- monoclinic PbNa2Ge2Te4 (space group C2/m): DFT (r2SCAN) cell volume per atom 30.1 Å³ per atom
- C10H22 (space group P-1): rVV10 G_VRH 5.02 GPa, Young's modulus (Voigt–Reuss–Hill average) 13.21 GPa, ν (Hill average) 0.315
- Mn2SiGe (space group P21), -1.6% biaxial strain in the (001) plane: DFT (PBEsol) cell volume per atom 11.6 Å³ per atom
- trigonal niobium tin sulfide NbSn2S6 (space group P-31m): vdW-DF2 cell volume per atom 25.2 Å³ per atom
- tetragonal TlLi2AsS4 (space group I-42m), +1.5% equibiaxial strain in (100): DD-r2SCANH strong-absorption edge at α = 10 × 10⁴ cm⁻¹ 4.237 eV, reflectance at 589 nm 16.38 %, real part of the complex refractive index at 589 nm 2.360, optical extinction coefficient at a wavelength of 589 nm 0.000, real part of the complex refractive index at 193 nm 2.482, optical extinction coefficient at a wavelength of 193 nm 1.428
- trigonal ordered Cs1.5Rb1.5Bi (space group P3m1), +1.6% equibiaxial strain in (0001): hybrid DFT (HSE06) cell volume per atom 57.1 Å³ per atom
- rhombohedral iron indium tin oxide FeIn2SnO6 (space group R-3), spins antiparallel between neighbouring (10-11) planes: HISS net magnetic moment μ 0.00 Bohr magnetons per atom
- HRhS2 (space group Pmn21), -1.6% biaxial strain in the (010) plane: r2SCAN+rVV10 cell volume per atom 15.5 Å³ per atom
- CeCuHf2N4 (space group Cmcm): HISS net magnetic moment μ 0.12 Bohr magnetons per atom
- tetragonal CuLaSb2O7Cl (space group P4/mmm), P = 3 GPa: hybrid DFT (HSE06) net magnetic moment μ 0.08 Bohr magnetons per atom
- InAlTe2 (space group I4/mcm): SevenNet-l3i5 (machine-learned potential) compression modulus 15 GPa
- cubic intermetallic MnPd2Ga (space group Fm-3m): hybrid DFT (HSE06) theoretical VBM–CBM gap 0.00 eV
- wurtzite-kesterite copper zinc silicon sulfide, -3% equibiaxial strain in (001): DFT (r2SCAN) hole effective mass m_h* harmonically averaged over directions 0.955 m₀, strain-induced change in total energy 16.55 meV per atom, mean in-plane normal stress in the tension-positive convention -4.820 GPa
- CsCaSbCl6 (space group P312), +1% biaxial strain in the (0001) plane: MACE-MPA-0 (machine-learned potential) strain-induced change in total energy 0.622 meV per atom, mean in-plane normal stress in the tension-positive convention 0.250 GPa
- PtAg5 (space group C2/m): SevenNet-0 (machine-learned potential) (remark: without LO-TO splitting) top zone-centre optical mode 163 1/cm
- cubic calcium lanthanum oxide CaLa2O4 (space group Fd-3m): HSE06+BSE (remark: doubtful) binding energy E_bind of the lowest momentum-direct exciton 0.586 eV, index of refraction at 589 nm (excitons included) 2.004